First-principles data

compound; space group; system; functional; calculated band-gap energy [eV]; experiment
monoclinic Sb3ScSe4Te2; Cm; -1% uniaxial deformation along [010]; HSE06+D3; 0.96; -
cubic CuMoPdPt; F-43m; using the CoPtPdCu cell parameters; r2SCAN; 0.00; -
monoclinic AlBCu2S4; C2; -; vdW-DF-cx; 1.89; -
monoclinic B2K4LiNaP4; Cm; -; evGW0@r2SCAN; 3.31; -
monoclinic Cu2Se3Si; Cc; (010) plane strained biaxially by +2.25%, remaining dimensions unchanged; TASK; 0.93; -
IrGa; P63/mmc; -; r2SCAN+rVV10; 0.00; -
LaTaN2O; P4mm; -; HSE06; 1.49; LaTaN2O (perovskite): optical gap = 2.0 eV (powder, from absorption onset wavelength, diffuse reflectance)
Mo4C3; R-3m; -; r2SCAN+SOC; 0.00; -